formula, case, theory, remark, result
clean wurtzite ZnO(10-10), "ordered monolayer of the sulfonic acid C8H18O3S (R-SO3H → RSO3* + H*, R = octyl, H* on a surface anion), Γ = 2.39 molecules nm⁻², 2/cell", rev-vdW-DF2, -, tail gauche bond count 0 per cell; ⟨N_bonds⟩ (molecule–surface) 2 per molecule; average length of the bonds between the molecule's oxygen and surface zinc 2.01 Å
"hexagonal La2O3, clean (0001) surface", "ordered monolayer of the carboxylic acid C13H26O2 (R-COOH → RCOO* + H*, R = dodecyl, H* on a surface anion), Γ = 2.99 molecules nm⁻², 2/cell", rev-vdW-DF2, includes a rearrangement of the surface, tail gauche bond count 0 per cell; ⟨N_bonds⟩ (molecule–surface) 4 per molecule; average length of the bonds between the molecule's oxygen and surface lanthanum 2.78 Å
clean gold (111) surface, "ordered monolayer of the alkyne C12H5F17 (R-C≡CH → RCC* + ½ H2, R = 1H,1H,2H,2H-perfluorodecyl), Γ = 3.43 molecules nm⁻², 1/cell", rev-vdW-DF2, without the herringbone reconstruction, tail gauche bond count 0 per cell; ⟨N_bonds⟩ (molecule–surface) 3 per molecule; average length of the bonds between the molecule's carbon and surface gold 2.22 Å